Simulation summary

* MgSc2Rh in P4/mmm, lattice fixed to that of MgSc2Co: PET-OMat-S (machine-learned potential) Hill-averaged shear modulus GH 19.66 GPa, VRH Young's modulus 52.19 GPa, C11 141.6 GPa, C12 42.94 GPa, C13 72.76 GPa, C33 58.56 GPa